{"compound": "amorphous In-Ga-Zn oxide (In:Ga:Zn = 3:2:1)", "system": "12 non-hydroxyl O atoms (those within 4 Å of the defect) at interstitial H (charge -1; as a hydroxyl; nearest metals In at 2.6 Å, Zn at 2.6 Å, In at 2.7 Å, Ga at 2.8 Å and Ga at 3.0 Å)", "method": "r²SCAN", "remark": "not checked against measurements; a learned potential made the glass; it may ionize in a larger cell; metals trap two of the electrons, and in HSE06 such forms are almost never as stable as charge +1; without the cell's charged background, about 0.2 eV higher per unit of positive charge", "average defect-induced change in the initial-state O 1s binding energy of the same atoms [eV]": -0.01}
{"compound": "amorphous ternary oxide containing gallium and zinc in a mole ratio of 1 to 5", "system": "9 O atoms (those within 4 Å of the defect) at an O vacancy (charge +2; the missing O was bonded to 5 Zn; nearest metals Zn at 2.3 Å, Zn at 2.3 Å, Zn at 2.4 Å, Zn at 2.6 Å and Zn at 2.7 Å)", "method": "r²SCAN", "remark": "not checked against measurements; a learned potential made the glass; includes a lasting rearrangement of the glass; without the cell's charged background, about 0.2 eV higher per unit of positive charge", "average defect-induced change in the initial-state O 1s binding energy of the same atoms [eV]": 0.25}